Computed values

* K3Na3SbAs2H3 (space group R3): DFT (PBEsol) hole conductivity effective mass (directional harmonic mean) 0.795 m₀, GH 7.60 GPa, VRH-averaged elastic modulus E 19.73 GPa, Γ-point frequency of the computational cell's topmost phonon branch 1925 cm⁻¹, ΔE_mix vs. P3m1 KNaSbH and P3m1 KNaAsH 2.479 meV atom⁻¹, ν (Hill average) 0.298
* Sr4Sn2TeSe5 (space group C2/m): AK13 hole conductivity effective mass (directional harmonic mean) 0.615 m₀
* MgHgSn2As2P2 (space group C2): MGGAC hole conductivity effective mass (directional harmonic mean) 0.250 m₀
* BaSrH3I (space group C2/m): r2SCAN meta-GGA (remark: doubtful) hole conductivity effective mass (directional harmonic mean) 0.398 m₀
* ScAsO3 (space group R3m): TM hole conductivity effective mass (directional harmonic mean) 1.845 m₀
* RbLiZnO2 (space group P3m1): PBEsol+D3 hole conductivity effective mass (directional harmonic mean) 1.362 m₀
* SrMgZn2H8 (space group Cmmm): DFT (PBEsol) (remark: doubtful: the gap is so narrow that the bands may be inverted) hole conductivity effective mass (directional harmonic mean) 0.443 m₀
* Ba2SrCaTa2O9 (space group P-3m1): DFT (PBEsol) (remark: doubtful) hole conductivity effective mass (directional harmonic mean) 1.400 m₀
* Sb2S2Te (space group R-3m): r²SCAN+D4 hole conductivity effective mass (directional harmonic mean) 0.447 m₀
* Ca6Se3TeS2 (space group C2/m): DFT (PBEsol) hole conductivity effective mass (directional harmonic mean) 0.411 m₀, GH 34.52 GPa, VRH-averaged elastic modulus E 84.78 GPa, Γ-point frequency of the computational cell's topmost phonon branch 259.9 cm⁻¹, ΔE_mix vs. R-3m Ca2SeTe and R-3m Ca2SeS 19.04 meV atom⁻¹, ν (Hill average) 0.228
* Fr2Tl3InCl6 (space group Amm2): DFT (PBEsol) hole conductivity effective mass (directional harmonic mean) 0.618 m₀
* MgLaAgP2 (space group P3m1): DFT-LDA hole conductivity effective mass (directional harmonic mean) 0.347 m₀, GH 47.04 GPa, VRH-averaged elastic modulus E 119.3 GPa, elastic stiffness coefficient c11 158.0 GPa, elastic stiffness coefficient c12 49.54 GPa
* InAlO3 (space group R3c): TASK hole conductivity effective mass (directional harmonic mean) 2.756 m₀
* Cs2SeN2 (space group R-3m): MS-PBEl hole conductivity effective mass (directional harmonic mean) 2.188 m₀
* K2InBiI4Br2 (space group P1): DFT (PBEsol) hole conductivity effective mass (directional harmonic mean) 0.172 m₀, GH 4.40 GPa, VRH-averaged elastic modulus E 11.95 GPa, Γ-point frequency of the computational cell's topmost phonon branch 132.9 cm⁻¹, ΔE_mix vs. R3 K2InBiBr6 and R3 K2InBiI6 3.453 meV atom⁻¹, ν (Hill average) 0.358
* PbHg2Zn2Se5 (space group I-4m2): r²SCAN+rVV10 hole conductivity effective mass (directional harmonic mean) 0.814 m₀
* Mg2Hg2Se3Te (space group P3m1): TASK hole conductivity effective mass (directional harmonic mean) 0.305 m₀
* HfPb2GeO8 (space group Immm): r2SCAN meta-GGA hole conductivity effective mass (directional harmonic mean) 1.810 m₀
* LiLu2AuO2Te2 (space group P-4m2): r2SCAN meta-GGA (remark: doubtful) hole conductivity effective mass (directional harmonic mean) 0.443 m₀
* MgBeGeSiAs4 (space group I-4): DFT-LDA hole conductivity effective mass (directional harmonic mean) 0.189 m₀
* BaCaPdO4 (space group P2/m): DFT (PBEsol) (remark: doubtful) hole conductivity effective mass (directional harmonic mean) 1.501 m₀
* RbK2Cu3As2 (space group R-3m): r2SCAN meta-GGA hole conductivity effective mass (directional harmonic mean) 0.829 m₀
* Na2CuAsS4 (space group I-42m): DFT (PBEsol) hole conductivity effective mass (directional harmonic mean) 1.711 m₀
* K4AuCl3 (space group Pm-3m): DFT-LDA hole conductivity effective mass (directional harmonic mean) 2.509 m₀, GH 10.20 GPa, VRH-averaged elastic modulus E 26.49 GPa, elastic stiffness coefficient c11 53.47 GPa, elastic stiffness coefficient c12 6.11 GPa, elastic stiffness coefficient c44 5.33 GPa